Computed values

Formula	Space group	System	Functional	Remark	Workfunction [eV]
tetragonal Y₄SiSe₃	I4/mmm	(100) surface, film 5.7 angstroms in thickness	DFT-PBEsol	-	3.22
monoclinic iron cobalt germanide (FeCo₄Ge)	C2/m	(100) surface, film 14.9 angstroms in thickness	HISS	doubtful: the cells may be in different spin or electronic states, so their differences needn't come from the stated change	4.03
Sr2Au3Ga6	P-62m	(10-10) surface, 6.8 Å film	HISS	-	3.40
orthorhombic La-Rh-Sn compound LaRhSn₂	Cmcm	(001) surface, film 6.9 angstroms in thickness	HSE12	-	4.06
tetragonal Au-Ag compound Au₂Ag	I4/mmm	(001) surface, film 18.4 angstroms in thickness	DFT-PBEsol	-	5.06
Rh-Pd compound Rh₂Pd₃	-	(0001) thin film, approx. thickness: 11 Å, orientation: {111} (parent cubic basis), substitution: Ru for outermost Rh	DFT (LDA)	-	5.61
orthorhombic Ti-Ta-Co compound Ti₆TaCo₅	Immm	(001) surface, film 6.3 angstroms in thickness	DFT-PBEsol	-	4.20
Mn2FeCo	R3m	(11-20) surface, 6.1 Å film	DFT-PBEsol	doubtful	4.18
tetragonal Fe-Pt-Ni compound Fe₂PtNi	I4̄m2	(100) surface, film 3.7 angstroms in thickness	DFT-r2SCAN	-	4.40
Mn2Rh6B	Fm-3m	(111) surface, 4.5 Å film	DFT-r2SCAN	-	4.95
TiAg	-	(101) film, about 14 Å thick, with Cu for the outermost Ag	BLYP	-	3.50
tetragonal Ti-V compound TiV₃	P4/nmm	(101) surface, film 8.7 angstroms in thickness	DFT-PBEsol	-	3.77
Ti4CrGe3	I4/mcm	(101) surface, 6.6 Å film	DFT-PBEsol	doubtful	3.93
orthorhombic W-Pd compound WPd₂	Immm	(100) surface, film 4.1 angstroms in thickness	DFT-HSE06	-	4.84
monoclinic Ru-Cu compound RuCu₅	C2/m	(100) surface, film 7.7 angstroms in thickness	r2SCAN+SOC	-	4.72
ZrMnP	Pnma	(010) surface, 3.6 Å film	DFT-PBEsol	-	3.85